First-principles data

[HSE06] ZnSO4 (Cmcm), (112) surface, ending in O over O and O, from the bulk band edges: electron affinity (EA) = 3.25 eV
[HSE06] MoCoF6 (0001) (R-3), outermost layer 3 F, subsurface Mo, from the bulk band edges: electron affinity (EA) = 5.95 eV
[r2SCAN] CaSrF4 (01-12) (R-3m), outermost layer 2 F, subsurface SrCa, from the bulk band edges: electron affinity (EA) = 0.62 eV
[r2SCAN+rVV10] vacancy-ordered double perovskite Cs2TeBr6 (110) (Fm-3m), outermost layer a half layer of Br, subsurface Cs2TeBr2, from the bulk band edges: electron affinity (EA) = 4.38 eV